Within LDA, RuAgF6 [P-31c] (at 20 GPa) is found to have a largest single-site spin moment (m_max) of 1.873 Bohr magnetons. hexagonal Pt2Ni7 [P-62m, no. 189] was studied in MACE-MPA-0 (machine-learned potential), where its formation energy per atom equals 0.05 eV per atom. Within HSE06+BSE, monoclinic Ta2SrO6 [C2/m, no. 12] (biaxially strained by +1.5% in the (100) plane) is found to have an exciton binding energy (lowest direct state) of 1.113 eV, an energy of the first bright exciton of 5.039 eV and a n at 589 nm including e–h interaction of 2.021. rhombohedral GaCr3Mn2S8 [R-3m, no. 166] was studied in HSE06 (remark: not the ground state), where its formation energy per atom equals -1.06 eV per atom.